compound & space group & system & method & remark & result \\
\hline
BaSc2Pt2 & I4/mmm & Zr substituting for Sc, 1 in 10 & HSE & doubtful: the average over energy may be far from the value at the Fermi level itself, and can even change the other way & density of states within about 0.4 eV of the Fermi energy 0.694 states/eV per atom \\
Ti3AlB4 & Pmmm & In substituting for Al, 1 in 4 & DFT-LDA & - & density of states within about 0.4 eV of the Fermi energy 0.451 states/eV per atom \\
Fe$_{15}$Pd & No. 221 & neutral Pd on the Fe site (site 4 of 4), 32-atom supercell & N12 & - & density of states within about 0.4 eV of the Fermi energy 0.937 states/eV per atom; spin polarization ratio near the Fermi energy -14.20 %; cell spin magnetic moment 73.58 μ_B; max. atomic spin moment m$_s$ 2.549 μ_B \\
La4SnAsS2 & P2/m & Si substituting for As, 1 in 4 & DFT-LDA & - & density of states within about 0.4 eV of the Fermi energy 0.334 states/eV per atom \\
In$_5$AlN$_3$As$_3$ & No. 8 & - & r2SCAN+SOC & - & density of states within about 0.4 eV of the Fermi energy 0.049 states/eV per atom \\
Ti5Ge & C2/m & Sc substituting for Ti (site 1 of 3), 1 in 30 & GGA-PBEsol & - & density of states within about 0.4 eV of the Fermi energy 1.255 states/eV per atom \\
Ta$_3$WO$_6$ & No. 146 & Hf substituting for Ta (site 3 of 3), 1/12 substitution & GGA-PBEsol & - & density of states within about 0.4 eV of the Fermi energy 0.432 states/eV per atom \\
Ti$_{10}$TaNb & No. 12 & - & r²SCAN & - & density of states within about 0.4 eV of the Fermi energy 1.457 states/eV per atom; alloy formation enthalpy from the Cmmm parent compounds Ti$_5$Ta and Ti$_5$Nb 0.719 meV/atom \\